Calculated properties

Calculations on the etch step (*Ge)(*Si)(*SiH)SiH + HCl(g) → (*Ge)(*Si)SiHCl + *SiH2 (HCl breaking the Si-Si dimer bond; Ge in place of one of the site's Si neighbours) on Si(100)(2×1)-H, one H atop each dimer atom (1.18 nm² supercell) with r²SCAN+rVV10 (remark: not checked against measurements) yield an E_ads before reaction (negative = bound) of -0.14 eV and an energy of reaction, separated reactants to product of -0.96 eV.
Calculations on the reaction O-H* + SiH3(NMe2) → O-SiH3* + HNMe2 (first ligand exchange) on hydroxylated α-cristobalite SiO₂(101) (single silanols, 4.9 OH/nm²) (cell area 1.63 nm²) with rev-vdW-DF2//r²SCAN+rVV10 (remark: not checked against measurements) yield an adsorption energy E_ads of the reactant (negative = exothermic) of -0.73 eV, a reaction energy from separated reactants to separated products of -0.52 eV, an overall reaction energy at the most favourable site found (isolated reactants → isolated products) of -0.59 eV, a reaction energy from isolated reactants to adsorbed products (before desorption) of -1.22 eV and a ΔE for desorption of the volatile product of 0.70 eV.